Simulation summary

Formula & Symmetry & System & Theory & Remark & Near-Fermi-level density of states (DOS, window half-width ≈ 0.2 eV) [states/eV per atom] \\
\hline
NbTa$_3$C$_2$N$_2$ & P$\bar{6}$m2, #187 & (11$\bar{2}$0) surface, 4.5-Å-thick slab & DFT-r2SCAN & - & 0.705 \\
IrGeSe & - & (001) film, about 14 Å thick (on the ordered crystal's own axes), with Te for the outermost Se & DFT (LDA) & doubtful: the average over energy may be far from the value at the Fermi level itself, and can even change the other way & 0.255 \\
ZnPt$_2$Sc & P6$_3$/mmc, #194 & (10$\bar{1}$0) surface, 11.1-Å-thick slab & DFT-HSE06 & - & 0.394 \\
Zn$_2$Sc & P6$_3$/mmc, #194 & (10$\bar{1}$0) surface, 9.0-Å-thick slab & DFT-r2SCAN & - & 0.747 \\
Au$_3$GeSb & P$\bar{1}$, #2 & - & vdW-DF2 & - & 0.339 \\
Ag$_2$RhMg$_6$ & P$\bar{3}$m1, #164 & (0001) surface, 8.7-Å-thick slab & DFT-r2SCAN & doubtful & 0.470 \\
Mo$_3$Ti$_2$ & C2/m, #12 & (100) surface, 12.7-Å-thick slab & r2SCAN+rVV10 & - & 1.055 \\
Ca5Mg4Y & P4/mmm & (101) surface, 7.6 Å film & DFT-PBEsol & - & 1.311 \\
Hf2ZrTiN2 & Amm2 & - & DFT-PBEsol & - & 0.445 \\
Rh2Pt & P-3m1 & (0001) surface, 6.6 Å film & WC & - & 2.080 \\
C40 VSi$_2$ & - & (11$\bar{2}$0) surface, 5.3-Å-thick slab & r2SCAN+D3(BJ) & - & 0.694 \\
Au5Ag4Al & P4/mmm & (110) surface, 6.2 Å film & r2SCAN+rVV10 & - & 0.315 \\